First-principles data

Crystal & Symmetry & System & Method & Remark & Result \\
\hline
Cu3NiLa3 & C2/m & - & PBEsol & - & density of states within about 0.4 eV of the Fermi level 0.763 states/eV per atom; shear modulus (Hill average) 17.96 GPa; Young's modulus (Hill average) 49.01 GPa; Poisson's ratio (Hill average) 0.364; longitudinal speed of sound in a polycrystal 3.401 km/s; transverse speed of sound in a polycrystal 1.571 km/s \\
Mn5Si3 & P6_3/mcm & Cu_Mn (15-fold site), sublattice concentration 1/20 & PBEsol & doubtful: the cells may be in different spin or electronic states, so their differences needn't come from the stated change & net spin moment of the cell 5.115 μB \\
(100) SnCu2Te3 surface & Imm2 & 8.6 Å thin film & TASK & - & work function 5.0 eV \\
Mn3Ge2 & R-3m & - & r²SCAN & - & density of states within about 0.4 eV of the Fermi level 0.585 states/eV per atom; spin polarisation near the Fermi level -37.20 %; largest spin moment on one atom 2.811 μB \\